Simulation summary

When a film with its surfaces parallel to the (101) planes of TaCu (slab thickness ca. 10 Å, Miller indices {221} in the underlying cubic lattice, Ag substitution at the outermost Cu positions) is calculated with MS-B86bl, the workfunction is 4.4 eV. When a manganese dopant on a copper site (Mn_Cu) in Mg4AuCu (#97) (substitution level 1/4) is calculated with r²SCAN, the DOS within ~0.4 eV of E_F is 0.375 states/eV per atom, the spin polarization near E_F is -8.42 % and the maximum local spin moment is 4.023 μB. We ran BLYP on the (010) Rh5Cu surface (#12) (thickness t = 7.5 Å) and found that its workfunction is 4.8 eV. When the (11-20) ScSe surface (#187) (thickness t = 12.6 Å) is calculated with r²SCAN, the γ_surf is 0.8 J m-2. When an iron dopant on a nickel site (Fe_Ni) in Sc3Ru2Ni (#123) (substitution level 1/4) is calculated with r²SCAN, the DOS within ~0.4 eV of E_F is 0.482 states/eV per atom, the spin polarization near E_F is -7.50 %, the total magnetization of the cell is 2.5 μB and the maximum local spin moment is 2.857 μB. We ran PET-OMat-S (machine-learned potential) on TaW2Mo (#216) and found that its formation energy from the elements is -0.1 eV/atom. We ran r²SCAN on an aluminum dopant on a gallium site (Al_Ga) in Ca3Mg2Ga (#12) (substitution level 1/6) and found that its DOS within ~0.4 eV of E_F is 0.656 states/eV per atom. We ran GGA-PBEsol on a neutral In interstitial in Mg7In (C2/m) (32-atom cell, Mg-rich) and found that its formation energy E_f is 1.6 eV. When neutral antisite cobalt on the gallium sublattice (Co_Ga) in L21 HfCo2Ga (supercell of 32 atoms) is calculated with GGA-PBEsol, the DOS within ~0.4 eV of E_F is 0.694 states/eV per atom, the spin polarization near E_F is 6.25 %, the total magnetization of the cell is 9.609 μB and the maximum local spin moment is 1.582 μB. When Lu2SnCl2 (#164) is calculated with LDA, the atomic volume is 25 Å³/atom. We ran LDA on a lead dopant on an indium site (Pb_In) in InGa5S6 (#156) (substitution level 1/4) (remark: doubtful: it includes the strain energy of another functional's geometry) and found that its substitution energy is 1.8 eV. When the (110) AuSn surface (#123) (thickness t = 14.6 Å) is calculated with r²SCAN, the mean NN distance is 2.965 Å, the z_max − z_min of the slab's atomic positions is 12.53 Å and the minimum distance between any two atoms is 2.938 Å.